According to N12-SX, a neutral boron antisite on the gallium site in GaAlBP3 [P3m1] (supercell size: 54 atoms) has a calculated widest band gap in the vicinity of the Fermi level of 1.830 eV and a calculated E_LUMO − E_HOMO of 1.830 eV. At the HISS level, a (10-10)-oriented slab of HfNbCSn (t ≈ 8 Å, outermost Sn atoms replaced with Ge) shows a calculated band gap Eg of 0.00 eV.